First-principles data

interstitial-type O defect near the boundary of non-crystalline Hf0.5Zr0.5O2 on non-crystalline SiO2 (5.8 Å into the amorphous Hf0.5Zr0.5O2 from interface 2, bonded to 2 O at charge +2, bonded to 1 Hf + 2 Zr at charge -2) was studied in TASK (remark: one site in one model; the glass itself may hold the carrier; the defect moves or rebonds away from this site; not converged with the cell's size; its depth differs with its charge; the same calculation in HSE06 missed its lab check), where its 0/-2 trap level above the valence band edge of amorphous Hf0.5Zr0.5O2 equals 0.93 eV.